{"formula": "Al₂AsP", "sg": "R3m", "xc": "PBE+D3(BJ)", "remark": "doubtful: it includes the strain energy of another functional's geometry", "relative energy vs. the P3m1 ordering with 17% heteroatomic pairs [meV/atom]": 0.071}
{"formula": "Pt₂SnSi", "sg": "Pmn2₁", "xc": "PET-MAD-S 1.6 (machine-learned potential)", "cell volume per atom [Å³/atom]": 17}
{"formula": "MgZnO₂", "sg": "P3m1", "case": "P3m1-type order, 17% pairs of dissimilar atoms", "xc": "GGA-PBEsol", "cell volume per atom [Å³/atom]": 12}
{"formula": "ZnSiN₂ (zinc silicon nitride)", "sg": "P2₁/c", "xc": "rSCAN", "calculated minimum direct energy gap [eV]": 3.610}
{"formula": "Ti₂CrSi₆", "sg": "C222", "xc": "GGA-PBEsol", "D(E) averaged from about 0.2 eV below to about 0.2 eV above EF [states/eV per atom]": 0.357}
{"formula": "TiSi₂C₃", "sg": "P3m1", "case": "-1.5% isotropic strain within the (0001) plane", "xc": "PET-OMat-S (machine-learned potential)", "E_strained − E_unstrained [meV/atom]": 6.989, "half-trace of the in-plane stress tensor (compression negative) [GPa]": -6.811}
{"formula": "Mn₂AuGe", "sg": "P4/mmm", "xc": "LDA", "D(E) averaged from about 0.4 eV below to about 0.4 eV above EF [states/eV per atom]": 0.848, "maximum local spin moment [Bohr magnetons]": 3.398}
{"formula": "LuSc₃O₆", "sg": "R3", "xc": "GGA-PBEsol", "electron effective mass [m₀]": 1.83}
{"formula": "Mo₄S₄SeTe₃", "sg": "Cm", "case": "-0.8% isotropic strain within the (100) plane", "xc": "PBE+D3(BJ)", "electron effective mass [m₀]": 0.78}
{"formula": "CoCl₂ (cobalt chloride)", "case": "isolated sheet, +1.5% uniaxial strain along the shortest lattice vector, other dimensions fixed", "xc": "GGA-PBEsol", "remark": "without LO-TO splitting", "highest optical phonon frequency at Γ [1/cm]": 261}
{"formula": "RuNiGe2", "sg": "Pmn21", "case": "at 10 GPa", "xc": "LDA", "calculated energy band gap [eV]": 0.0}
{"formula": "Cu₄OS", "sg": "P4̄3m", "case": "uniaxial [111] strain of +2%", "xc": "GGA-PBEsol", "remark": "without LO-TO splitting", "highest optical phonon frequency at Γ [1/cm]": 613}
{"formula": "Nb₂WCrN₄", "sg": "Fmm2", "xc": "GGA-PBEsol", "cell volume per atom [Å³/atom]": 10}
{"formula": "Co₅Pt₃Pd₂", "sg": "P2/m", "case": "magnetic ordering: ferromagnetic", "xc": "GGA-PBEsol", "cell volume per atom [Å³/atom]": 13}
{"formula": "SnPtS₄", "sg": "P2/m", "xc": "LDA (VWN)", "harmonic average of the effective mass of holes over crystal directions [m₀]": 0.450}
{"formula": "half-Heusler MnPtSn", "sg": "F-43m", "case": "at 12 GPa", "xc": "r²SCAN", "lowest zone-centre optic mode frequency (negative when imaginary) [1/cm]": 189.2}